Simulation summary

Crystal & Space group & Case & Method & Remark & Energy of substitution [eV] \\
\hline
CaWO$_{4}$ & I4$_{1}$/amd & vanadium substituting for W, 1/6 substitution & HSE06 hybrid DFT & - & 1.78 \\
Cs$_{4}$HCl$_{2}$Br & P2/m & Ba substituting for Cs (Ba$_\text{Cs}$) (next to 2 Br, 3 Cl and 1 H), 1/16 substitution & r2SCAN meta-GGA & - & 0.79 \\
Pt3Ag & I4/mmm & Mg substituting for Ag, 1 in 8 & BEEF-vdW & - & -2.33 \\
VW$_{2}$Si$_{6}$ & I4/mmm & Nb substituting for vanadium (Nb$_\text{V}$), 1/4 substitution & SCAN+rVV10 & doubtful: it includes the strain energy of another functional's geometry & 0.03 \\